DFT results

When the reaction PtCl2(g) + e⁻ → PtCl⁻(g) + Cl(g) is calculated with PBE0-D3(BJ)//ωB97X-D3(BJ) (remark: not checked against measurements), the thermochemical threshold energy at 0 K is 1.48 eV.

We ran DFT-HSE06 on Sb on Si's site next to a vacancy of Si in 4H-SiC (space group P63mc) (in the lowest form on its migration path) (remark: a rival form or path lies close; not checked against measurements) and found that its relaxation volume (charge +1, Fermi level at the valence band top) is -1.8 Å³ and its relaxation volume (charge +1, Fermi level at the conduction band bottom) is -1.4 Å³.

We ran PBEsol ΔSCF on r2SCAN+rVV10 geometries on a surface O atom (bonded to 2 Hf; level with the surface's top heavy atom; one of 3 alike) of bare monoclinic HfO2(-111) (remark: its lab check passed, but had no case like this) and found that its core-level O 1s binding energy (from the vacuum level, calibrated to one measured line) is 534.57 eV and its core-level O 1s binding-energy shift (relative to the substrate's own line) is -1.08 eV.

We ran LC-ωPBE-D3(BJ)/SMD//B3LYP-D4 with no outer waters on the aqueous equilibrium [MoO3(OH)]⁻ + C3H6O3 ⇌ [MoO2(C3H4O3)(OH)(H2O)]⁻ (ligand, in any protonation state: L-lactate) (remark: not checked against measurements, and ωB97M-V/SMD's mean absolute error on binding constants is 8.1 log units) and found that its log10 of the equilibrium constant at 25 °C is 1.5.

We ran DFT-HSE06 on amorphous InGaZnO4 (quenching rate = 270 K/ps) with one O atom replaced by F (O site with d(O–Ga) = 1.88 Å, d(O–In) = 2.08, 2.36 Å and d(O–Zn) = 2.28 Å in the defect-free cell, εF at CBM, μ = ½E(F2) and ½E(O2)) (remark: a learned potential made the glass; not checked against measurements; one site in one model) and found that its formation energy (charge +1) is -0.80 eV.

We ran ωB97M-V//ωB97X-D3(BJ) on the gas-phase dissociation In(MeCp)Me → InMe + MeCp (remark: not checked against measurements) and found that its bond dissociation energy at 0 K is 1.08 eV.

When the chlorine interstitial in LiNbO3-type LiTaO3 is calculated with DFT-HSE06 (remark: a lower state may be missing; an unsure finite-size correction; the host's gap is unsure; the guest may have taken a host atom's site; this method missed its lab check), the transition level above valence band (+5/+3) is 0.97 eV and the transition level below conduction band (+5/+3) is 4.52 eV.

We ran RPBE//rev-vdW-DF2 on atomic N adsorbed on Rh(111) precovered with 9.9 O per nm² (1.01 nm² cell) (remark: the same calculation in rev-vdW-DF2 missed its lab check on clean surfaces; the layer rearranges into a higher form than its reference, and a lower one may exist; the search may have missed a lower arrangement of the layer) and found that its formation energy (against NH3(g) and H2(g)) is 2.38 eV and its change in adsorption energy from the clean surface (positive if weaker) is 1.61 eV.

We ran optB88-vdW//r2SCAN+rVV10 on the reaction Hf(OtBu)4 → C16H35HfO4* + H* (by C-H scission; Hf(OtBu)4 = tetrakis(tert-butoxo)hafnium) at a full inhibitor layer of aniline (bound by aniline → C6H6N* + ½ H2; 5.4 per nm²) on clean (111) surface of copper (1.48 nm² supercell) (remark: not checked against measurements; a surface atom is drawn up, over an unknown barrier; from a constrained structure, not a true saddle) and found that its transition-state energy (relative to the separated reactants) is 2.42 eV, its activation barrier (from the adsorbed state) is 3.43 eV and its shift of the transition-state energy by the inhibitor (inhibited less uninhibited surface, each at its best site) is 2.26 eV.

When the fragmentation pathway [HfOCl2]⁺ → HfCl2 + [O]⁺ (gas phase) is calculated with ωB97M-V//ωB97X-D3(BJ) (remark: not checked against measurements), the dissociation energy at 0 K is 10.58 eV.

We ran LC-ωPBE-D3(BJ)/SMD//B3LYP-D4 on the reaction in water of the HF2⁻ anion with the silicon nitride model compound Si(OH)3-NHSi(OH)3 to break the Si–N bond (microsolvated by 3 extra waters, 1 mol/L etchant, associative route) (remark: this method missed its lab check) and found that its Gibbs energy of the reactant complex relative to the separated reactants (25 °C) is 7.6 kJ/mol, its Gibbs energy of the first transition state relative to the separated reactants (Si-F forms, 25 °C) is 49.7 kJ/mol, its Gibbs energy of the intermediate relative to the separated reactants (adduct, 25 °C) is -8.9 kJ/mol, its Gibbs energy of the second transition state relative to the separated reactants (Si-N breaks, 25 °C) is 4.4 kJ/mol and its Gibbs energy of the product complex relative to the separated reactants (25 °C) is -29.9 kJ/mol.

We ran transition-state theory on r2SCAN+rVV10 on the reaction O-H* + GaMe3 → O-GaMe2* + CH4 (GaMe3 = trimethylgallium) at a full inhibitor layer of (dimethylamino)trimethylsilane (bound by SiMe3(NMe2) + H* → SiC3H9* + C2H7N; 2.7 per nm²) on non-crystalline Al2O3 with 7.2 surface OH groups per square nanometer (cell footprint 1.11 nm², gas pressure set to 10 Pa) (remark: not checked against measurements; one patch of a glass that a learned potential made; the slab has a lower form; with estimated vibrations) and found that its Arrhenius activation energy of the reaction from the adsorbed state (250 °C) is 0.82 eV, its log10 of the prefactor of the reaction from the adsorbed state in s⁻¹ (250 °C) is 10.0, its log10 of the rate constant of the reaction from the adsorbed state in s⁻¹ (250 °C) is 2.1, its log10 of the reverse rate constant in s⁻¹ (250 °C) is -6.2, its Arrhenius activation energy of desorption of the gaseous product (250 °C) is 0.06 eV and its log10 of the prefactor of desorption of the gaseous product in s⁻¹ (250 °C) is 12.5.

We ran DFT-PBEsol on the Al adatom on Al/Li-terminated L12 Al3Li(110) (top atoms shifted to the lowest form found in the cut's own cell) (remark: the same calculation in r2SCAN missed its lab check on pure metals' adatoms; its lowest form is Al on Li's site plus Li adatom; this form of the face wouldn't be stable in equilibrium) and found that its migration barrier counted from the lowest metastable state on its path (across [001]) is 0.30 eV.

We ran HSE06-D3(BJ)//r2SCAN+rVV10 on the reaction H2(g) + F* → H* + HF(g) (exchange with a surface group; the two bonds swap partners) at a surface Si atom on F-covered Si(001)-2×1 (2.36 nm² surface cell) (remark: not checked against measurements) and found that its adsorption energy before reaction (negative if bound) is -0.08 eV, its reaction energy (from the separated reactants to the separated products) is 0.75 eV, its reaction energy (from the separated reactants to the adsorbed products, before desorption) is 0.44 eV and its desorption energy of the gaseous product is 0.30 eV.

We ran scalar-relativistic Hartree-Fock on the isolated neutral Ba–Pb diatomic system (most stable electronic state found within the spin-unrestricted approach) (remark: unlike r2SCAN's) and found that its net number of unpaired spins (0.7 Å apart) is 4, its net number of unpaired spins (0.8 Å apart) is 6, its net number of unpaired spins (2.4 Å apart) is 2 and its net number of unpaired spins (2.6 Å apart) is 4.

When Hf3As2 (space group Pnma) (r2SCAN-relaxed structure, b < c < a) is calculated with r2SCAN+SOC, the ballistic conductance per area (across the (111) plane) is 0.207 ×10¹⁵ S/m².

We ran DD-PBE0 on F on O's site in amorphous In-Ga oxide (In:Ga = 2:1) (at an O site originally bonded to Ga at 1.86 Å, Ga at 1.94 Å, In at 2.26 Å, Fermi level at the conduction band minimum, against ½F2 and ½O2) (remark: a learned potential made the glass; not checked against measurements; one site in one model; includes a lasting rearrangement of the glass) and found that its formation energy (charge -1) is 1.16 eV.

When the second transition state in the aqueous cleavage of the Si-H bond of Si(OSiH3)3-H (a cluster model of silicon's native oxide) by NH2O⁻ (3 further explicit waters, etchant at 1 mol/L, associative path; at this point: Si-O forms and H transfer) is calculated with ωB97M-V/SMD//B3LYP-D4, the Si-H Wiberg bond order (bond to the leaving group) is 0.76, the intrinsic atomic orbital charge on the central Si is 1.55 e, the intrinsic atomic orbital charge on the leaving H is -0.30 e and the Si-O Wiberg bond order (forming bond) is 0.40.

When CH3CH(CH3)CH2C(CH3)CH3(a) → CH3CH(CH3)CHC(CH3)CH3(a) + H(a) on the Ru(10-15) facet is calculated with harmonic transition-state theory on rev-vdW-DF2 (remark: this method missed its lab check on barriers), the log10 of the forward rate constant in s⁻¹ (200 °C) is 13.0, the log10 of the forward rate constant in s⁻¹ (300 °C) is 13.1, the log10 of the forward rate constant in s⁻¹ (400 °C) is 13.1 and the log10 of the backward rate constant in s⁻¹ (300 °C, per site at unit coverages) is 6.0.

When a C atom (in C9H24HfN3; bonded to 3 H and C; one of 3 alike) of the adsorbed product of the step Ge-H* + Hf(NEtMe)4 → Ge-Hf(NEtMe)3* + HNEtMe on Ge(100)-(2×1) with two H atoms per dimer, one at each end (adsorbed at an areal density of 0.78/nm²) is calculated with r2SCAN ΔSCF on r2SCAN+rVV10 geometries (remark: its lab check passed, but had no case like this; the product may have lower forms), the core-level C 1s binding energy (from the vacuum level of the adsorbate-free surface, calibrated to one measured line) is 289.96 eV.

We ran CCSD(T) with measured sublimation enthalpies and rev-vdW-DF2's formation energy of the solid on the reaction Pt(CH3)2(CO)2(g) + 2 SiH3Cl(g) → PtSi(s) + SiCl2(g) + 2 CO(g) + 3 H2(g) + 2 CH3(g) and found that its reaction enthalpy at 298 K is 2.99 eV.

We ran r2SCAN ΔSCF on r2SCAN+rVV10 geometries on a C atom (bonded to 3 C, and to Mo of the surface) of intact adsorbed benzaldehyde on pristine molybdenum (110) substrate (adsorbed at an areal density of 0.89/nm²) (remark: its lab check passed, but had no case like this) and found that its core-level C 1s binding energy (from the Fermi level, calibrated to one measured line) is 284.57 eV.

When the hydrogen interstitial paired with titanium substituting for silicon in β-Si3N4 (space group P63/m) (charge 0, spin 1/2, about Cs symmetry, nucleus: Si with 4 N at 1.67 to 1.75 Å, 3.02 Å from the atom with the most spin, mean of 2 alike) is calculated with DFT-HSE06 (remark: the isotropic part lacks core polarization), the isotropic ²⁹Si hyperfine coupling a is -14.3 MHz and the axial ²⁹Si hyperfine coupling b (A∥ = a + 2b) is -1.26 MHz.

We ran RPBE on rescaled rev-vdW-DF2 geometries on Al in place of one Rh atom 0.2 Å below the Al/Rh-terminated RhAl(110) surface (remark: the same calculation in rev-vdW-DF2 missed its lab check on pure metals) and found that its substitution energy (Al taken from solid Al, Rh returned to solid Rh) is 1.10 eV.